Calculations on Au₃In (space group I4/mmm) with PBEsol yield a formation energy of -0.13 eV/atom. Calculations on a neutral O vacancy (next to 1 Ga and 2 Ge) in α-Ga₄GeO₈ (relative to the pure elements, supercell of 26 atoms) with PBE+D3(BJ) (remark: doubtful: it includes the strain energy of another functional's geometry) yield a formation energy of 4.00 eV. With PET-OMat-S (machine-learned potential), we obtain for CaAg3 (space group Pm-3m) a shear modulus (Hill average) of 8.50 GPa, a Young's modulus (Hill average) of 24.21 GPa, a highest zone-centre vibration of the computed cell of 183.5 cm⁻¹, an energy of mixing from Ca and Ag in the Fm-3m structure of -142.6 meV/atom, a Poisson's ratio (Hill average) of 0.425 and a longitudinal speed of sound in a polycrystal of 3.039 km/s. With PET-OMAD-S (machine-learned potential), we obtain for In₂Ga₄Al₆As₃P₉ (space group P1) a longitudinal speed of sound in a polycrystal of 5.774 km/s, a transverse speed of sound in a polycrystal of 3.191 km/s and an elastic Debye temperature of 379.4 K.